Simulation summary

* copper manganese tin sulfide (Cu2MnSnS4) (Aem2): PBEsol enthalpy of formation -0.3 eV per atom
* Cd3Mg3Se5Te (P3m1): HSE06 (remark: doubtful: it includes the strain energy of another functional's geometry) enthalpy of formation -1.0 eV per atom